We ran HISS on O-vacancy defect near the interface of an amorphous Al2O3 film on amorphous InGa3Zn2O8 (within a-Al2O3, 3.1 Å beyond interface 2, first shell of 3 Al) (remark: one site in one model; one charge is only metastable; the same calculation in HSE06 missed its lab check) and found that its thermodynamic charge-state transition energy (+1/0) measured from the valence band top of amorphous InGa3Zn2O8 is 4.27 eV.
We ran TASK on a Ga vacancy with added 3 H near the interface of amorphous HfO2 on amorphous InGa3Zn2O8 (3.0 Å into the amorphous InGa3Zn2O8 from interface 1) (remark: one site in one model; a metastable level in HSE06; includes a wider rearrangement of the stack; an unsure charge correction; the same calculation in HSE06 missed its lab check) and found that its thermodynamic charge-state transition energy (+3/+2) measured from the valence band top of amorphous InGa3Zn2O8 is 0.70 eV and its thermodynamic charge-state transition energy (+2/0) measured from the valence band top of amorphous InGa3Zn2O8 is 0.57 eV.